When atomic oxygen adsorbed on the (110) surface of ruthenium aluminide (space group Pm$\bar{3}$m) (bulk-terminated stepped (5 4 $\bar{1}$) surface with steps along [1$\bar{1}$1] and 10.9 Å wide terraces, O adsorbed at the terrace centre at one atom per 10.3 Å of step, bonded to 2 Al and 2 Ru of the terrace) is calculated with PBEsol, the perpendicular distance d$_⊥$ above the bulk-terminated terrace is 1.01 Å and the shortest oxygen-aluminum distance is 1.84 Å.
When the silver impurity atom on the (111) facet of iridium (space group Fm$\bar{3}$m) (silver adatom in a threefold fcc hollow of the terrace, coverage of one atom per 8.1 Å of step, on unreconstructed vicinal (332) with terraces of width 12.5 Å and close-packed B steps exposing triangular microfacets) is calculated with PBEsol, the perpendicular distance d$_⊥$ above the bulk-terminated terrace is 2.12 Å and the shortest silver-iridium distance is 2.70 Å.
When the silver impurity atom on the (111) facet of rhodium metal (space group Fm$\bar{3}$m) (surface: vicinal (332) (unreconstructed), step: B (close-packed, triangular microfacet), terrace width: 12.3 Å, line density: 1 Ag/8.0 Å of step, site: substitutional Ag_Rh (top layer, mid-terrace)) is calculated with PBEsol, the perpendicular distance d$_⊥$ above the bulk-terminated terrace is 0.29 Å and the shortest silver-rhodium distance is 2.73 Å.
We ran PBEsol on the palladium impurity atom on the (111) facet of copper (space group Fm$\bar{3}$m) (surface: vicinal (332) (unreconstructed), step: B (close-packed, triangular microfacet), terrace width: 11.7 Å, line density: 1 Pd/7.6 Å of step, site: substitutional Pd_Cu (top layer, mid-terrace)) and found that its perpendicular distance d$_⊥$ above the bulk-terminated terrace is 0.04 Å and its shortest palladium-copper distance is 2.55 Å.